Simulation summary

Q: What does DFT-r2SCAN give for In$_{2}$PBi in I$\bar{4}$2d, tetragonal?
A: The formation energy is -0.19 eV/atom.